DFT results

At the DFT (r2SCAN) level, zirconium-site titanium (TiZr) in Ruddlesden-Popper Ba2ZrO4 [I4/mmm] (1/5 substitution) shows a calculated widest gap near the Fermi level of 3.120 eV and a calculated gap between filled and empty levels of 3.120 eV.